Compound	Symmetry	Case	Theory	Remark	Result
ordered Hf0.5Zr0.5O2	Pc, No. 7	Mg-Ta pair (Mg_Hf–Ta_Hf), polar orthorhombic polymorph, (001) planes occupied alternately by hafnium and zirconium, defect with net charge -2, electron spin 1/2 and symmetry close to C1	HSE06	-	net spin on all the Hf atoms 0.01 electrons; net spin on all the Mg atoms 0.00 electrons; net spin on all the O atoms 0.23 electrons; net spin on all the Ta atoms 0.69 electrons; net spin on all the Zr atoms 0.07 electrons
bixbyite In2O3	Ia-3, No. 206	C-Ga pair (C_O–Ga_In), defect charge +3, S = 1/2, In position (6 × O, d_avg = 2.19 Å), ~C1 point symmetry	HSE06	probably depends on the cell's size	net spin on all the C atoms 0.03 electrons; net spin on all the Ga atoms 0.03 electrons; net spin on all the In atoms 0.45 electrons; net spin on all the O atoms 0.49 electrons
Al3Ru2	I4/mmm, No. 139	Cu substitutional on Ru (Cu_Ru)	optB86b-vdW on r2SCAN geometries	not checked against measurements	solution energy (against bulk Cu and bulk Ru) 1.13 eV
α-cristobalite SiO2(101) with 4.9 single silanols per nm²	-	N atom (bonded to 2 C and Al; accepting an H bond from O; one of 3 alike) of intact adsorbed Al(NEt2)3, coverage 0.61 per nm²	r2SCAN ΔSCF on r2SCAN+rVV10 geometries	its lab check passed, but had no case like this; at best metastable, as a reacted form is lower	core-level N 1s binding energy (from the vacuum level of the adsorbate-free surface, calibrated to one measured line) 403.04 eV
monoclinic HfO2	P2_1/c, No. 14	Lu-Cu pair (Lu_Hf–Cu_i), charge +1, spin 1/2, about C1 symmetry, nucleus: Cu with 4 O at 1.90 to 1.92 Å and 2 Hf at 2.55 Å, part of the defect and with the most spin	HSE06	-	net spin on the atom (in its Voronoi cell) 0.635 electrons; net s spin on the atom (in its PAW sphere) -0.001 electrons; net p spin on the atom (in its PAW sphere) -0.006 electrons; net d spin on the atom (in its PAW sphere) 0.657 electrons
OsSi	Pm-3m, No. 221	unsupported (110) film with a thickness of 1.25 nm, made, thickness of 6 atomic planes	PBEsol + non-self-consistent spin-orbit coupling on rescaled r2SCAN geometries	-	density of states at the Fermi level 0.379 states/(eV atom)
perovskite SrZrO3 with 1 C for Zr in 8 formula units	-	stress-free, space group P1, pseudocubic axes a ≤ b ≤ c	PBEsol on r2SCAN+rVV10 geometries	not checked against measurements	mean Born effective charge of C along a 1.89 e; mean Born effective charge of C along b 2.60 e; mean Born effective charge of C along c 3.11 e; mean Born effective charge of O along a -2.51 e; mean Born effective charge of O along b -2.54 e; mean Born effective charge of O along c -2.57 e
amorphous In-Ga-Zn oxide (In:Ga:Zn = 5:1:3)	-	Zn atom (bonded to 4 O; 2.98 Å from the defect) at an O vacancy (charge +2; the missing O was bonded to 2 In and 2 Zn; nearest metals In at 2.1 Å, Zn at 2.4 Å, In at 2.5 Å, Zn at 2.7 Å and Zn at 2.9 Å)	r2SCAN	such values missed their lab check; a learned potential made the glass; includes a lasting rearrangement of the glass	quadrupole coupling C_Q of ⁶⁷Zn -18.8 MHz; field-gradient asymmetry η 0.42
CF2 on the pristine SrO-terminated (001) surface of tetragonal SrTiO3	-	0.83 intact molecules per nm²	r2SCAN+rVV10	partly dissociated, with a bond stretched by over 18%; the real surface's reconstruction is left out; at best metastable, as a reacted form is lower in r2SCAN+rVV10	net Bader charge on the adsorbate -0.30 e; vacuum level shift on adsorption 1.17 eV
Si dangling bond (backed by three C) with added S near the interface of nitrided SiO2 on the polar faces of 4H-SiC	-	0.7 Å from interface 1 into the 4H-SiC, Si-face (0001) 4H-SiC in contact with nitrided SiO2	r2SCAN	one site in one model; a lower structure may be missing; the passivant also bonds to other atoms; its depth differs with its charge; the same calculation in HSE06 missed its lab check	transition level above valence band of 4H-SiC (+1/0) 0.09 eV
(100) facet of δ-ZnCl2	-	ligand transfer Cl* + Zn(C2H5)2 → C2H5* + ZnCl(C2H5), which hands C2H5 to a top Zn atom (originally bonded to 4 Cl), cell area 1.82 nm²	rev-vdW-DF2//r2SCAN+rVV10	r2SCAN+rVV10 missed its lab check on barriers; a lower path may exist; the saddle may be that of another motion	activation barrier (from the adsorbed state) 0.69 eV; transition-state energy (relative to the separated reactants) 0.24 eV; reverse barrier (from an intermediate) 0.18 eV; overall barrier (largest rise from any state to a later one, desorption included) 0.88 eV
HI* dissociation into H* and I* on N(CH3)2-covered Mo(110) (N(CH3)2 coverage 4.5 nm⁻²)	-	A = 1.12 nm²	harmonic transition-state theory on r2SCAN+rVV10//rev-vdW-DF2	the same calculation in rev-vdW-DF2 missed its lab check on clean surfaces' barriers; the layer rearranges into a higher form than its reference, and a lower one may exist; any barrier to entering the layer is left out; the saddle is mainly another motion than the bond's breaking	log10 of the reaction probability per collision from the gas (300 °C, if the layer doesn't block it) -0.3
subsurface interstitial S in stepped Ir(211)	-	most stable subsurface site at depths of 2.15 to 4.3 Å, 1.4 S per nm²	rev-vdW-DF2	metastable, as a structure with a displaced host atom lies over 1 eV lower	vibrational frequency of S in the fixed host (lowest of three modes) 438 cm⁻¹; vibrational frequency of S in the fixed host (middle of three modes) 468 cm⁻¹; vibrational frequency of S in the fixed host (highest of three modes) 489 cm⁻¹
bare RuO2(110) surface	-	ordered monolayer of the thiol C8H18S (R-SH → RS* + H*, R = octyl, H* on a surface anion), molecular coverage 2.55 nm⁻², 1 per periodic cell	optB88-vdW on rev-vdW-DF2 geometries	not checked against measurements; r2SCAN+rVV10's magnetism here may be an artefact; without spin, though the layer may be magnetic	reaction energy per molecule (from the uncoated surface and the gas, negative if favourable) -3.21 eV
3-atom Pt cluster on bare C54-TiSi2(001)	-	putative global minimum, including any reaction with the surface	PBEsol	the same calculation in r2SCAN+rVV10 missed its lab check; may include a change of the surface itself; it reacts with the surface, and a lower structure may well be missing; the thin slab distorts; the surface is metastable, as it has a lower form	binding energy per atom against isolated adatoms (positive if bound) 0.31 eV; energy per atom relative to the bulk metal -0.95 eV
gas-phase ligand exchange Ni(dmap)2 + SiH(CH3)3 → NiH(dmap) + Si(CH3)3(OCH(CH2N(CH3)2)(CH3))	-	dmap: 1-dimethylamino-2-propoxide	PBE0-D3(BJ)//ωB97X-D3(BJ)	not checked against measurements	reaction enthalpy at 298 K 60.3 kJ/mol